Calculated properties

three-Ga-backed N dangling-bond trap near SiO2 on polar-face GaN, d = 1.0 Å into GaN, interface 2: N-polar GaN(000-1)/SiO2 by HSE06 (remark: one site in one model) → net spin moment (charge state 0) 1 μB, length of the N atom's shortest bond, to Ga (charge state 0) 1.92 Å, intrinsic atomic orbital (IAO) charge of the N atom (charge state 0) -0.57 e, largest Hirshfeld spin of one atom, on N (charge state 0) 0.76 μB
amorphous In-Ga-Zn oxide (In:Ga:Zn = 2:2:1), In atom (with a share of the trapped electrons; neighbours O at 2.13, 2.22 and 2.32 Å; nearest metal In at 2.77 Å; 4.4 Å from the defect) at interstitial H (charge -1; as a hydroxyl; nearest metals In at 2.5 Å, In at 2.7 Å, Ga at 2.8 Å, In at 2.8 Å and In at 2.9 Å) by HSE06 ΔSCF on r²SCAN geometries (remark: not checked against measurements; a learned potential made the glass; metals trap two of the electrons, and in HSE06 such forms are almost never as stable as charge +1; without the cell's charged background, about 0.2 eV higher per unit of positive charge) → core-level In 3d binding-energy shift (relative to its element's mean in the defect-free film) -0.04 eV
a-Si3N4 with 4.3 NH2/nm² and 4.3 NH/nm², bis(ethylcyclopentadienyl)ruthenium adsorbed on a full inhibitor layer of trichloro(propyl)silane (bound by Si(nPr)Cl3 + H* → SiC3H7Cl2* + HCl; 2.6 per nm²), less one molecule per cell,, 1.16 nm² periodic slab model by transition-state theory on r²SCAN+rVV10 (remark: not checked against measurements; one patch of a glass that a learned potential made; the slab has a lower form; with estimated vibrations) → Arrhenius activation energy of molecular desorption (250 °C) 0.64 eV, log10 of the prefactor of molecular desorption in s⁻¹ (250 °C) 18.2, log10 of the rate constant of molecular desorption in s⁻¹ (150 °C) 10.6, log10 of the rate constant of molecular desorption in s⁻¹ (250 °C) 12.1, log10 of the rate constant of molecular desorption in s⁻¹ (350 °C) 13.1
bare wurtzite ZnO(10-10), ordered monolayer of the thiol C12H26S (R-SH → RS* + H*, R = dodecyl, H* on a surface anion), 3.98 molecules/nm², 2 per cell by rev-vdW-DF2 (remark: not checked against measurements) → reaction energy per molecule (from the uncoated surface and the gas, negative if favourable) -2.74 eV, reaction energy per area (from the uncoated surface and the gas, negative if favourable) -10.9 eV/nm²
tungsten disilicide (space group I4/mmm), C11b-type, sheared along [100] on the (010) plane, remaining stresses relaxed to zero by PBEsol (remark: the same calculation in r2SCAN missed its lab check; in r2SCAN an instability sets in before the peak) → ideal shear strength (first peak of the true stress) 37.1 GPa
germanium dangling bond back-bonded to three germanium atoms near the interface of GeO2 with Ge(001) (model #2), 0.2 Å into the Ge from interface 2, total charge 0, reaction: Ge• + H2 → Ge-H + H by HISS (remark: one path at one site in one model; the released atom ends up bonded, not free; not checked against measurements) → forward barrier 1.37 eV, reverse barrier 1.38 eV, reaction energy (final less initial state) -0.01 eV
clean m-HfO2(-111), Si atom (in C3H9Si; bonded to 3 C, and to O of the surface) of the adsorbed product of the step SiMe3(NMe2) → SiMe3* + NMe2*, 0.76 nm⁻² coverage by PBEsol ΔSCF on r²SCAN+rVV10 geometries (remark: its lab check passed, but had no case like this; the product may have lower forms) → core-level Si 2p3/2 binding energy (from the vacuum level of the adsorbate-free surface, calibrated to one measured line) 106.01 eV
a free-standing (001) film of 6 cation layers cut from polar orthorhombic (Pca21) ZrO2, polar axis c, 1×2 cell, with 1 × (F⁻ added on the positive face and O replaced by F on the negative face) per 53 Å² cell by LDA on r²SCAN+rVV10 geometries (remark: not checked against measurements; includes the effect of the field from its faces' net charge) → excess energy per surface area (mean of both faces, relative to the crystal and free HF and H2O at 0 K) 1.489 J/m², energy relative to the bulk monoclinic (P21/c) phase and free HF and H2O at 0 K 453.5 meV per cation
Lu/Ta co-doped tetragonal ZrO2 (P42/nmc) with 12.5% Lu and 12.5% Ta on the cation sites, relaxed lattice parameters and positions (zero stress), one Zr24Lu4Ta4O64 SQS, no configurational averaging by r²SCAN+rVV10 → mean Bader charge of Lu 2.24 e, mean Bader charge of Zr 2.70 e, mean Bader charge of Ta 3.00 e, mean Bader charge of O -1.34 e
MnH(CO)(g) dissociating to MnH(g) and CO(g) by B2GP-PLYP-D3(BJ)//ωB97X-D3(BJ) (remark: not checked against measurements; spin-contaminated; a ground state's spin is unsure) → bond dissociation energy at 0 K 0.44 eV
Nb at the (10-11)[1-210] symmetric tilt grain boundary in hcp Ru, substituting for Ru 1.9 Å from the boundary plane, one solute atom per 0.66 nm² by r²SCAN (remark: this method missed its lab check) → segregation energy from a substitutional site in bulk Ru (negative if bound) -0.04 eV
monoclinic (P21/c) Hf0.5Zr0.5O2 with uncompensated vacancies on 3.12% of the O sites, stress-free, one quasi-random Hf16Zr16O62 cell by HSE06 (remark: not checked against measurements) → mean static permittivity (at fixed strain) 18.3, mean optical permittivity 4.74, lowest principal static permittivity (at fixed strain) 15.3, middle principal static permittivity (at fixed strain) 18.7, highest principal static permittivity (at fixed strain) 20.7
adsorbed NO on bare W(110), coverage 0.88 per nm², reacted: split into N (on W) and O (on W), 1 N-O bond opened by RPBE (remark: the same calculation in r2SCAN+rVV10 missed its lab check; other products may be lower) → reactive adsorption energy from the gas (negative if exothermic) -6.44 eV
gaseous Ag(PH3), name: (phosphine)silver by ωB97X-D3(BJ) → Ag-P distance 2.570 Å
gas-phase dissociative electron attachment e⁻ + CuF(vtms) → Cu(vtms)⁻ (as loosely held pieces) + F, vtms: vinyltrimethylsilane by ωB97M-V//ωB97X-D3(BJ) (remark: not checked against measurements) → thermochemical threshold energy at 0 K 4.77 eV
single Rh atom on free-standing pristine h-BN monolayer, initial adsorption site, periodic layer of 72 atoms per supercell by HSE06+rVV10 on r²SCAN+rVV10 geometries → highest filled level relative to the vacuum (on the atom's side) -4.91 eV, lowest empty level relative to the vacuum (on the atom's side) -2.37 eV
Zr adatom on Al-terminated D023 Al3Zr(103), most stable termination, unreconstructed by RPBE (remark: the same calculation in r2SCAN missed its lab check on pure metals' adatoms; its lowest form is Zr on Al's site plus Al adatom; a lower form of the defect may exist; uses lower magnetic states in which it wasn't relaxed; this ideal face wouldn't be stable in equilibrium) → migration barrier (along [010]) 1.13 eV, activation energy of diffusion, formation plus migration (along [010], stoichiometric crystal at 300 °C) 2.02 eV, saddle-point energy relative to the unreconstructed defect (along [010]) 1.09 eV
fcc Ir asymmetric Σ75 grain boundary (3 -4 0)/(2 -11 10) (52.2°) with interstitial O, position 1 in the MLIP stability order of 132 sites (most stable = 1), coverage of 0.9 solute atoms per nm² by r²SCAN + Landauer transport (remark: this method missed its lab check on pure metals' clean boundaries) → specific resistance added to the clean boundary's 0.023 fΩ m², specific resistance 0.610 fΩ m², mean electron reflection probability (incident from the (3 -4 0) grain) 55.6 %, mean electron reflection probability (incident from the (2 -11 10) grain) 54.9 %, Landauer conductance per area 0.9056 ×10¹⁵ S/m²
bare Co(0001), reaction Ru(EtCp)2 → C14H17Ru* + H* (by C-H scission; Ru(EtCp)2 = bis(ethylcyclopentadienyl)ruthenium) at a full inhibitor layer of acetic acid (bound by AcOH → C2H3O2* + ½ H2; 6.8 per nm²), 1.47 nm² cell by optB88-vdW//r²SCAN+rVV10 (remark: not checked against measurements; the inhibitors move aside, over an unknown barrier) → reaction energy (from the separated reactants to the adsorbed products) 1.10 eV
gaseous CoOF, name: fluorooxocobalt by ωB97M-V//ωB97X-D3(BJ) (remark: a ground state's spin is unsure; spin-contaminated) → change in the cation's energy on relaxing from the neutral's geometry -0.22 eV
COS adsorbed on bare Rh(111), coverage 1.01 per nm², intact by rev-vdW-DF2 (remark: at best metastable, as a reacted form is lower in r2SCAN+rVV10) → shortest bond from adsorbate S to surface Rh 2.34 Å
methylated a-SiO2 slab modeling SiOCH, bearing 2.8 Si-CH3 groups and 1.4 OH groups per nm², reaction O-[C3H9Si]* + Ru(EtCp)(dmpd) → O-Ru(EtCp)* + [C3H9Si]dmpd (Ru(EtCp)(dmpd) = (2,4-dimethylpentadienyl)(ethylcyclopentadienyl)ruthenium) at a full inhibitor layer of (dimethylamino)trimethylsilane (bound by SiMe3(NMe2) + H* → SiC3H9* + C2H7N; 0.7 per nm²), cell footprint 1.45 nm², gas pressure set to 10 Pa by transition-state theory on HSE06-D3(BJ)//r²SCAN+rVV10 (remark: not checked against measurements; one patch of a glass that a learned potential made; the slab may have a lower form; with estimated vibrations) → log10 of the net rate per site in s⁻¹, ignoring competing reactions (150 °C) -33.8, log10 of the net rate per site in s⁻¹, ignoring competing reactions (250 °C) -27.6, log10 of the net rate per site in s⁻¹, ignoring competing reactions (350 °C) -23.4
AlH(N(CH3)2)2 adsorbed on Al-terminated γ-TiAl(110) by RPBE//rev-vdW-DF2 (remark: the same calculation in rev-vdW-DF2 missed its lab check on binding energies) → harmonic free energy of adsorption at 10 Pa (200 °C) -0.06 eV, harmonic free energy of adsorption at 10 Pa (300 °C) 0.26 eV, harmonic free energy of adsorption at 10 Pa (400 °C) 0.57 eV
gas-phase dissociation InMe3(SMe2) → InMe3 + Me2S by B2GP-PLYP-D3(BJ)//ωB97X-D3(BJ) (remark: not checked against measurements) → bond dissociation energy at 0 K 0.61 eV